Calculated properties

Compound; Symmetry; System; Functional; Remark; Result
Ca6Mg5Al; C2/m; neutral Ca vacancy (next to 1 Al, 6 Ca and 7 Mg), 24-atom cell; r²SCAN; -; "mean outward displacement of first-shell atoms from the defect site -0.321 angstrom; maximum host-atom displacement 1.327 angstrom"
rhombohedral Co1 Ir2 Zn1(11-20); R3m; 5.4 Å thick; r²SCAN; -; "near-Fermi-level density of states (DOS, window half-width ≈ 0.2 eV) 0.823 states/eV per atom; near-EF spin polarization -28.12 %; maximum atom-resolved spin moment 2.190 Bohr magnetons"
monoclinic Ag2 Ge1 Hg1 Se3 Te1; Cm; cadmium substituting for silver, substituted fraction x = 1/8; r2SCAN+SOC; doubtful: it includes the strain energy of another functional's geometry; energy of substitution -0.6 eV
Ca6RuO8; I4/mmm; neutral O vacancy (5-fold site), 30-atom cell, from the pure elements; GGA-PBEsol; -; E_form 4.8 eV